Calculated properties

* tetragonal Y₅SnSe₄ (I4/m, No. 87), tellurium-for-selenium substitution, 1/12 substitution: r2SCAN D(E) averaged from about 0.4 eV below to about 0.4 eV above EF 0.410 states/eV per atom
* monoclinic Ta₂Nb₄CN₅ (C2/m, No. 12), neutral niobium monovacancy (next to 6 N), calculated in a cell of 36 atoms: r2SCAN D(E) averaged from about 0.4 eV below to about 0.4 eV above EF 0.278 states/eV per atom
* monoclinic Hf₆PdCu (C2/m, No. 12), cadmium-for-copper substitution, 1/4 substitution: BEEF-vdW D(E) averaged from about 0.4 eV below to about 0.4 eV above EF 0.882 states/eV per atom
* rhombohedral La₄AsTe₃ (R3̄m, No. 166): rMS-RPBEl D(E) averaged from about 0.4 eV below to about 0.4 eV above EF 0.546 states/eV per atom
* SrMg7Al5 (Cm): r2SCAN+SOC D(E) averaged from about 0.4 eV below to about 0.4 eV above EF 0.368 states/eV per atom
* tetragonal Ba₂Au₃Sn₄As (P4̄m2, No. 115), neutral tin monovacancy (site 2 of 3), calculated in a cell of 30 atoms: HSE06 D(E) averaged from about 0.4 eV below to about 0.4 eV above EF 0.354 states/eV per atom
* tetragonal PtCu₃ (I4/mmm, No. 139): HSE06 D(E) averaged from about 0.4 eV below to about 0.4 eV above EF 0.237 states/eV per atom
* orthorhombic Pd₄Sn (Fdd2, No. 43), neutral palladium antisite on the tin site, calculated in a cell of 30 atoms: SG4 D(E) averaged from about 0.4 eV below to about 0.4 eV above EF 0.864 states/eV per atom
* trigonal Hf₂Mo₂C₃Si (P3m1, No. 156), phosphorus-for-carbon substitution (site 1 of 6), 5.56% P doping: r2SCAN-L D(E) averaged from about 0.4 eV below to about 0.4 eV above EF 0.405 states/eV per atom
* tetragonal TaW₂Mo₅ (P4₂/mmc, No. 131): optB88-vdW D(E) averaged from about 0.4 eV below to about 0.4 eV above EF 0.496 states/eV per atom
* orthorhombic ordered W₀.₅Mo₀.₅ (Amm2, No. 38), neutral molybdenum monovacancy (site 1 of 3), calculated in a cell of 36 atoms: HSE06 (remark: doubtful) D(E) averaged from about 0.4 eV below to about 0.4 eV above EF 0.409 states/eV per atom
* Ca4LaY3Te7S (P1), close pair: rev-vdW-DF2 D(E) averaged from about 0.4 eV below to about 0.4 eV above EF 0.409 states/eV per atom